DFT results

Task: estimate the PBE+D3(BJ) result for gamma-indium sulfide (P-3m1, No. 164) (biaxially strained by -1% in the (0001) plane).
Answer: E_strain 2.053 meV per atom and mean in-plane stress (negative in compression) -1.428 GPa

Q: What does PBEsol give for an ultrathin sheet of S4Se2W3 (uniaxial Δa/a0 = +3%, with a the shortest lattice vector)?
A: The E_strain is 10.36 meV per atom and the uniaxial stress (tension positive) is 3.703 N/m.

Q: What does rev-vdW-DF2 give for α-germanium monosulfide (biaxially strained by +2.4% in the (100) plane)?
A: The E_strain is 6.674 meV per atom and the mean in-plane stress (negative in compression) is 2.103 GPa.

Q: What does PBE give for CdHgSeTe (P3m1, No. 156) (biaxially strained by -2% in the (0001) plane)?
A: The E_strain is 6.069 meV per atom and the mean in-plane stress (negative in compression) is -1.412 GPa.

Q: What does PET-OMat-S (machine-learned potential) give for AlLa2LuO6 (R-3, No. 148) (biaxially strained by -0.75% in the (0001) plane)?
A: The E_strain is 1.438 meV per atom and the mean in-plane stress (negative in compression) is -2.402 GPa.

Task: estimate the PBEsol result for an ultrathin sheet of WS2 (tungsten disulfide) (biaxial in-plane strain ε = +4.8%).
Answer: E_strain 67.88 meV per atom and average in-plane stress (tensile positive) 7.445 N/m

Q: What does PET-OMat-S (machine-learned potential) give for ordered PbS0.75Se0.25 (Cmmm, No. 65) (biaxially strained by -3% in the (001) plane)?
A: The E_strain is 14.60 meV per atom and the mean in-plane stress (negative in compression) is -2.932 GPa.

Q: What does CHGNet 0.3.0 (machine-learned potential) give for HfWCo (Fmmm) (+0.75% biaxial strain in the (100) plane)?
A: The E_strain is 1.043 meV per atom and the mean in-plane stress (negative in compression) is 1.534 GPa.

Q: What does PET-OMat-S (machine-learned potential) give for AsPd5Tl (P4/mmm, No. 123) (+1% strain applied along the [100] axis)?
A: The E_strain is 0.505 meV per atom and the uniaxial stress (tension positive) is 0.926 GPa.

Q: What does r2SCAN give for CoGeNiSi (Pmm2, No. 25) (under biaxial strain of -3% in the (100) plane, other dimensions fixed) (remark: doubtful)?
A: The E_strain is 32.30 meV per atom.

Task: estimate the PET-OMat-S (machine-learned potential) result for ZrTi7N8 (C2/m) (+0.5% biaxial strain in the (001) plane).
Answer: E_strain 0.697 meV per atom and mean in-plane stress (negative in compression) 2.258 GPa

Q: What does SevenNet-l3i5 (machine-learned potential) give for Ga4NP3 (Cm, No. 8) (biaxially strained by +1.2% in the (010) plane)?
A: The E_strain is 2.333 meV per atom and the mean in-plane stress (negative in compression) is 1.676 GPa.

Q: What does PBEsol give for rutile titanium dioxide (P42/mnm, No. 136) (under biaxial strain of +1.5% in the (100) plane, other dimensions fixed)?
A: The E_strain is 7.274 meV per atom and the mean in-plane stress (negative in compression) is 7.812 GPa.

Task: estimate the MACE-MPA-0 (machine-learned potential) result for NbO8Sc2Ta (P2, No. 3) (-1.2% strain applied along the [100] axis).
Answer: E_strain 0.810 meV per atom and uniaxial stress (tension positive) -1.790 GPa

Q: What does PBEsol give for BrIO6Rb2 (R3m, No. 160) (biaxially strained by +0.5% in the (10-10) plane)?
A: The E_strain is 0.135 meV per atom and the mean in-plane stress (negative in compression) is 0.205 GPa.

Q: What does PBEsol give for TaNbP2 (Imm2) (+0.5% biaxial strain in the (010) plane)?
A: The E_strain is 0.864 meV per atom and the mean in-plane stress (negative in compression) is 1.748 GPa.

Q: What does r2SCAN give for ordered InP0.4As0.6 (Imm2, No. 44) (biaxially strained by +2% in the (010) plane)?
A: The E_strain is 8.194 meV per atom and the mean in-plane stress (negative in compression) is 2.347 GPa.

Q: What does PET-OMat-S (machine-learned potential) give for Cd2Hg3Se2Te3 (Imm2, No. 44) (biaxially strained by -1.5% in the (001) plane)?
A: The E_strain is 1.849 meV per atom and the mean in-plane stress (negative in compression) is -0.586 GPa.

Q: What does MACE-MPA-0 (machine-learned potential) give for Ba2CoSe2O6Cl2 (Pnnm) (-1.5% uniaxial strain along [010])?
A: The E_strain is 0.598 meV per atom and the uniaxial stress (tension positive) is -0.674 GPa.

Task: estimate the LDA result for Na3Pb2 (C2/m) (+1.5% shear strain between [001] and [010]).
Answer: E_strain 0.244 meV per atom and shear stress 0.176 GPa

Task: estimate the PET-OMat-S (machine-learned potential) result for C5Si (P3m1, No. 156) (under biaxial strain of +1.5% in the (0001) plane, other dimensions fixed).
Answer: E_strain 7.234 meV per atom and mean in-plane stress (negative in compression) 10.29 GPa

Task: estimate the PW91 result for K2NbO6Sb (P4/mmm, No. 123) (biaxially strained by -2.4% in the (001) plane).
Answer: E_strain 20.93 meV per atom and mean in-plane stress (negative in compression) -11.07 GPa

Task: estimate the PET-OMat-S (machine-learned potential) result for As4Ba4MgZn (I222, No. 23) (biaxially strained by -2.25% in the (001) plane).
Answer: E_strain 7.630 meV per atom and mean in-plane stress (negative in compression) -1.763 GPa

Q: What does SevenNet-0 (machine-learned potential) give for ZnSiSb2 (P3m1) (+3.6% uniaxial strain along [0001], other dimensions held)?
A: The E_strain is 9.115 meV per atom and the uniaxial stress (tension positive) is 2.715 GPa.

Q: What does PET-MAD-S 1.6 (machine-learned potential) give for Al3As2Sb (Imm2) (+1.12% shear strain between [100] and [001])?
A: The E_strain is 0.556 meV per atom and the shear stress is 0.573 GPa.

Task: estimate the Vashishta (force field) result for 21R-silicon carbide (biaxially strained by +1.6% in the (0001) plane).
Answer: E_strain 7.132 meV per atom and mean in-plane stress (negative in compression) 6.704 GPa

Q: What does SevenNet-0+D3(BJ) (machine-learned potential) give for alpha-silicon nitride (biaxially strained by +1.2% in the (0001) plane)?
A: The E_strain is 4.473 meV per atom and the mean in-plane stress (negative in compression) is 5.582 GPa.

Q: What does non-SCC DFTB (tight binding) give for α-quartz SiO2 (P3221) (+2% biaxial strain in the (0001) plane, other dimensions held)?
A: The E_strain is 2.269 meV per atom and the mean in-plane stress (negative in compression) is 1.417 GPa.

Q: What does PET-OMAD-S (machine-learned potential) give for ScInN2 (P3m1) (-1% biaxial strain in the (0001) plane)?
A: The E_strain is 2.177 meV per atom and the mean in-plane stress (negative in compression) is -2.353 GPa.

Task: estimate the MACE-MPA-0 (machine-learned potential) result for CdMgO8Zn6 (Cm, No. 8) (biaxially strained by +1% in the (001) plane).
Answer: E_strain 1.232 meV per atom and mean in-plane stress (negative in compression) 1.539 GPa

Q: What does r2SCAN+D3(BJ) give for BiTeCl (P63mc) (-0.8% biaxial strain in the (0001) plane)?
A: The E_strain is 1.014 meV per atom and the mean in-plane stress (negative in compression) is -0.479 GPa.

Task: estimate the PET-OMat-S (machine-learned potential) result for ordered Sn0.5Ge0.5O2 (Cmmm, No. 65) (biaxially strained by -1% in the (001) plane).
Answer: E_strain 2.119 meV per atom and mean in-plane stress (negative in compression) -3.098 GPa